Simulation summary

[DFT (PBE)] NaLiTaNbS6 in R3 (remark: doubtful: the cell and its end members may not have kept one structure): alloy formation enthalpy from the R3 parent compounds Li2TaNbS6 and Na2TaNbS6 = 10.43 meV atom⁻¹